* Be4TeSe3 (space group R3m): HSE06 with spin-orbit coupling calculated bandgap energy 2.00 eV
* monoclinic Ni₃Pt₇ (space group C2/m, monoclinic): r2SCAN calculated bandgap energy 0.00 eV
* monoclinic arsenious oxide (As₂O₃) (space group Cc, monoclinic): r2SCAN calculated bandgap energy 4.43 eV [experiment: As2O3 (phase not stated): band gap 4.0 eV]
* cubic ordered BeSe₀.₂₅S₀.₇₅ (space group P4̄3m, cubic): evGW0 calculated bandgap energy 4.49 eV
* hexagonal Ca₆IrCu₅As₆ (space group P6̄2m, hexagonal): HSE06 calculated bandgap energy 0.00 eV
* tetragonal Mg₈Ga₁₁Sn₈As₂₇ (space group I4̄m2, tetragonal): r2SCAN+rVV10 calculated bandgap energy 0.13 eV
* orthorhombic Ca₇Bi₂SiO₆ (space group Ccce, orthorhombic): HSE06 calculated bandgap energy 1.85 eV
* tetragonal BaLa₅AlSnO₂ (space group P4/mmm, tetragonal): PBEsol calculated bandgap energy 0.00 eV
* orthorhombic CsThAgPo₃ (space group Cmcm, orthorhombic): r2SCAN+rVV10 calculated bandgap energy 1.32 eV
* orthorhombic ZnAlSbTe (space group Pmn2₁, orthorhombic): G0W0 with spin-orbit coupling calculated bandgap energy 2.15 eV
* rhombohedral Ta₃Ga₂C₂ (space group R3̄m, rhombohedral): r2SCAN calculated bandgap energy 0.00 eV
* VSbO5 (space group P21/m): r2SCAN+rVV10 calculated bandgap energy 2.44 eV
* monoclinic LiBiO₂(OH)₂ (space group P2₁/c, monoclinic): HSE06 calculated bandgap energy 2.38 eV
* β-gallium monosulfide: HSE06 calculated bandgap energy 2.67 eV [experiment: band gap 2.5 eV]
* cubic trizirconium tetranitride (Zr₃N₄) (space group Fd3̄m, cubic): DD-r2SCANH with spin-orbit coupling calculated bandgap energy 1.66 eV [experiment: Zr3N4 (cubic (c-Zr3N4), I-43d): band gap 1.6 eV]
* tetragonal RbBaZrNbO₆ (space group P4/nmm, tetragonal): DD-RSH-CAM with spin-orbit coupling calculated bandgap energy 4.73 eV
* TcHg7GeAs6P6 (space group R3): HSE06 calculated bandgap energy 0.00 eV
* orthorhombic LTON (LaTiO₂N) (space group I2₁2₁2₁, orthorhombic): HSE06 calculated bandgap energy 2.29 eV
* orthorhombic AgTi₂O₅ (space group Cmcm, orthorhombic): r2SCAN calculated bandgap energy 0.57 eV
* rhombohedral MgSc₆In₇Te₁₄ (space group R3̄, rhombohedral): r2SCAN+rVV10 calculated bandgap energy 0.00 eV
* Bi8AuSc7(BO3)16 (space group P-1): r2SCANh calculated bandgap energy 2.84 eV
* tetragonal magnesium monosulfide (MgS) (space group P4/m, tetragonal): r2SCAN calculated bandgap energy 1.92 eV
* cubic SnSi₂N₄ (space group Fd3̄m, cubic): r2SCAN calculated bandgap energy 3.08 eV
* hexagonal ordered AcAs₀.₂P₀.₈ (space group P6₃/mmc, hexagonal): r2SCAN+rVV10 calculated bandgap energy 0.31 eV